{"compound": "CuAgCdSnSe4", "space_group": "I-4, No. 82", "method": "r2SCAN", "E_f [eV atom⁻¹]": -0.43}
{"compound": "PdPtAuCu2", "space_group": "Cm, No. 8", "method": "LDA", "remark": "doubtful: it includes the strain energy of another functional's geometry", "E_f [eV atom⁻¹]": -0.05}
{"compound": "Rb2CuAgZn2Se4", "space_group": "C2/m, No. 12", "method": "r2SCAN", "E_f [eV atom⁻¹]": -0.84}
{"compound": "ZrTiNb2N4", "space_group": "Pmm2, No. 25", "method": "WC", "remark": "doubtful: it includes the strain energy of another functional's geometry", "E_f [eV atom⁻¹]": -1.57}
{"compound": "MgZn4Te2Se3", "space_group": "P1, No. 1", "method": "PBEsol", "E_f [eV atom⁻¹]": -0.64}
{"compound": "MgBeSn2As4", "space_group": "I-4", "method": "rVV10", "E_f [eV atom⁻¹]": -0.21}
{"compound": "TiCd2Sn", "space_group": "P4/mmm, No. 123", "method": "r2SCAN", "E_f [eV atom⁻¹]": -0.07}
{"compound": "Ir2Ga3", "space_group": "P-3m1, No. 164", "method": "HSE06", "E_f [eV atom⁻¹]": -0.49}
{"compound": "SrLaAg2Pb2", "space_group": "P-3m1, No. 164", "method": "r2SCAN", "E_f [eV atom⁻¹]": -0.54}
{"compound": "Zr2Mo3Ir", "space_group": "R-3m", "method": "SevenNet-l3i5 (machine-learned potential)", "E_f [eV atom⁻¹]": -0.36}
{"compound": "Cr3Si-type Mo3Al", "method": "r2SCAN", "E_f [eV atom⁻¹]": -0.26}
{"compound": "Y4Te3SeS3", "space_group": "C2, No. 5", "method": "PET-OMAD-S+D3(BJ) (machine-learned potential)", "E_f [eV atom⁻¹]": -1.77}
{"compound": "CsMgInBr2Cl4", "space_group": "C2, No. 5", "method": "PET-OMat-S (machine-learned potential)", "E_f [eV atom⁻¹]": -1.67}
{"compound": "Mg3BN3", "space_group": "P4/mmm, No. 123", "method": "HSE06", "E_f [eV atom⁻¹]": -0.85}
{"compound": "Sc2In2Ga3N7", "space_group": "R3m", "method": "r2SCAN", "E_f [eV atom⁻¹]": -0.63}
{"compound": "MgBeCu2F8", "space_group": "P-1, No. 2", "method": "r2SCAN", "E_f [eV atom⁻¹]": -2.65}
{"compound": "NbNi2", "space_group": "Cmcm, No. 63", "method": "vdW-DF-C09", "remark": "doubtful: it includes the strain energy of another functional's geometry", "E_f [eV atom⁻¹]": -0.28}
{"compound": "In2Al2P3Sb", "space_group": "Cm, No. 8", "method": "r2SCAN", "E_f [eV atom⁻¹]": -0.44}
{"compound": "BaCu2Al", "space_group": "R-3m, No. 166", "method": "r2SCAN", "E_f [eV atom⁻¹]": -0.23}
{"compound": "MgTiPt6", "space_group": "P4/mmm, No. 123", "method": "r2SCAN-L", "E_f [eV atom⁻¹]": -0.76}
{"compound": "CaTiF6", "space_group": "Fm-3m", "method": "r2SCAN", "E_f [eV atom⁻¹]": -3.92}
{"compound": "V8SiGe3", "space_group": "P422, No. 89", "method": "TM", "E_f [eV atom⁻¹]": -0.36}
{"compound": "LaAsS2", "space_group": "Cm, No. 8", "method": "PET-MAD-S 1.6+D3(BJ) (machine-learned potential)", "E_f [eV atom⁻¹]": -1.51}
{"compound": "NbSnPt2Se8", "space_group": "P2/m, No. 10", "method": "rMS-RPBEl", "remark": "doubtful: it includes the strain energy of another functional's geometry", "E_f [eV atom⁻¹]": -0.34}